Q: What does rev-vdW-DF2 give for N2 adsorbed on Rh(111) precovered with 1.9 (MeCp) per nm² (1.57 nm² cell)?
A: The shortest N-Rh distance (adsorbate N, surface Rh) is 1.90 Å and the adsorbate N–N bond length is 1.12 Å.